At the DFT (r2SCAN) level, InAl3SbAs3 (Pm) (remark: without LO-TO splitting) shows a highest phonon wavenumber at q = 0 (without LO–TO splitting) of 354 cm⁻¹.